DFT results

According to PBEsol on HSE06 geometries, the model's 3 As atoms bonded to one Al, one As, one Ga and one In in the In0.5Ga0.5As in a stack of Al$_2$O$_3$ on In$_{0.5}$Ga$_{0.5}$As(001) with As termination (remark: atoms' shifts narrowly missed their lab check; one small model of the interface; the alloy is an ordered stand-in) has an average initial-state As 3d core-level shift relative to the mean binding energy inside the In$_{0.5}$Ga$_{0.5}$As of 0.13 eV, a minimum arsenic 3d binding energy shift excluding final-state effects, measured from the average line inside the In$_{0.5}$Ga$_{0.5}$As of -0.04 eV and a maximum initial-state As 3d binding energy with the mean line inside the In$_{0.5}$Ga$_{0.5}$As taken as zero of 0.25 eV.

At the PBEsol on HSE06 geometries level, the model's 40 As atoms bonded to three Ga and one Al in the Al0.25Ga0.75As in a stack of fully strained Al$_{0.25}$Ga$_{0.75}$As on (001) GaAs (remark: atoms' shifts narrowly missed their lab check; one small model of the interface; the alloy is an ordered stand-in; includes this model's interface dipole) shows an average initial-state As 3d core-level shift relative to the mean binding energy inside the GaAs of -0.09 eV, a minimum arsenic 3d binding energy shift excluding final-state effects, measured from the average line inside the GaAs of -0.09 eV and a maximum initial-state As 3d binding energy with the mean line inside the GaAs taken as zero of -0.09 eV.

At the PBEsol on HSE06 geometries level, the model's 5 As atoms bonded to two Ga and one Al in the GaAs in a stack of Al2O3 on As-terminated GaAs(001) (remark: atoms' shifts narrowly missed their lab check; one small model of the interface) shows an average initial-state As 3d core-level shift relative to the mean binding energy inside the GaAs of -0.63 eV, a minimum arsenic 3d binding energy shift excluding final-state effects, measured from the average line inside the GaAs of -0.78 eV and a maximum initial-state As 3d binding energy with the mean line inside the GaAs taken as zero of -0.43 eV.

According to PBEsol on HSE06 geometries, the model's 2 As atoms bonded to three Ga and one H in the GaAs in a stack of HfO$_2$ on (110)-oriented GaAs (remark: atoms' shifts narrowly missed their lab check; one small model of the interface) has an average initial-state As 3d core-level shift relative to the mean binding energy inside the GaAs of 0.22 eV, a minimum arsenic 3d binding energy shift excluding final-state effects, measured from the average line inside the GaAs of 0.15 eV and a maximum initial-state As 3d binding energy with the mean line inside the GaAs taken as zero of 0.29 eV.